Calculated properties

Calculations on Ba2Ta2O7 (#12) with HSE yield a theoretical band gap of 5.70 eV.
Calculations on KSi2O3N (#182) with HSE yield a theoretical band gap of 5.59 eV.